Computed values

* intermetallic Pd2HfIn in No. 225: DFT (r2SCAN) imaginary dielectric function ε_2 (interband only) at 0.5 eV 44, imaginary dielectric function ε_2 (interband only) at 0.75 eV 33, imaginary dielectric function ε_2 (interband only) at 1 eV 44, imaginary dielectric function ε_2 (interband only) at 1.25 eV 28, imaginary dielectric function ε_2 (interband only) at 1.5 eV 16, imaginary dielectric function ε_2 (interband only) at 2 eV 7.1
* intermetallic YAg2Zn in No. 63: DFT (r2SCAN) elastic stiffness C44 26.0 GPa, elastic stiffness C55 29.5 GPa, elastic stiffness C66 14.2 GPa
* HfZrNb2Si2 in I4mm: DFT (r2SCAN) density of states at the Fermi energy including spin-orbit interaction 0.46 per eV per atom, SOC-corrected cohesive energy 6.37 eV per atom
* Li2Co12P7 in P-6: DFT (r2SCAN) volume 11.0 Å³ per atom
* intermetallic Mg6Ni5 in No. 71: DFT (r2SCAN) E_f -0.05 eV per atom
* intermetallic LaSc5 in No. 8: DFT (r2SCAN) Sc–Sc nearest-neighbor distance 3.18 angstrom, shortest La–Sc bond length 3.27 angstrom
* Ca2MnAl2Si4BO16 in P-1: r2SCAN+U total magnetic moment per atom 0.00 μ_B/atom
* NbMoB2 (niobium molybdenum boride) in No. 26: DFT (r2SCAN) interband ε_2 averaged over 800–2500 nm 41
* KAgHfSeS2 in No. 11: hybrid DFT (HSE06) calculated band-gap energy 1.21 eV
* Sr2Au4GaGe3 (strontium gold gallium germanide) in No. 115: DFT (r2SCAN) number of electrons in occupied 5d states per Au atom 9.6, centre of gravity of the occupied Au 5d states with respect to the Fermi energy -5.12 eV, number of electrons in occupied 4s states per Ga atom 1.5, centre of gravity of the occupied Ga 4s states with respect to the Fermi energy -6.19 eV, number of electrons in occupied 4p states per Ga atom 2.4, centre of gravity of the occupied Ga 4p states with respect to the Fermi energy -3.21 eV
* Mg5Si3 (magnesium silicide) in No. 140: DFT (r2SCAN) CIE L* 79, CIE 1976 a* coordinate 3, b* coordinate in CIELAB colour space -6, CIELAB chroma C* 7
* Ca2GaIrO6 (calcium gallium iridium oxide) in No. 14: DFT (r2SCAN) bulk modulus divided by modulus of rigidity 2.31, longitudinal acoustic velocity 6.63 km s⁻¹, transverse sound velocity 3.47 km s⁻¹, mean sound velocity v_m 3.88 km s⁻¹, θ_Debye 517 K, minimum lattice thermal conductivity κ_min 1.5 W/(m K)
* intermetallic CaPdIn5 in No. 123: DFT (r2SCAN) number of electrons in occupied 4d states per Pd atom 9.3, centre of gravity of the occupied Pd 4d states with respect to the Fermi energy -3.61 eV, number of electrons in occupied 5s states per In atom 1.2, centre of gravity of the occupied In 5s states with respect to the Fermi energy -5.49 eV, number of electrons in occupied 5p states per In atom 2.1, centre of gravity of the occupied In 5p states with respect to the Fermi energy -3.11 eV
* TeSe4 in No. 9: r2SCAN+rVV10 tellurium electric field gradient (V_zz) -26.7 ×10²¹ V/m², Te quadrupolar asymmetry parameter η_Q 0.55
* Tl3Sc3PaSe8 in R-3m: r2SCAN+rVV10 modulus of the Pa atomic spin moment with SO coupling 0.82 μ_B
* Ag2Cr3NbS8 (silver chromium niobium sulfide) in No. 5: DFT (r2SCAN) ∂E_g/∂p -4.2 meV/GPa, calculated band gap volume deformation potential 0.36 eV, calculated change in the smallest direct energy gap per unit volumetric strain 0.36 eV, d ln M/d ln V 0.42, B 84.2 GPa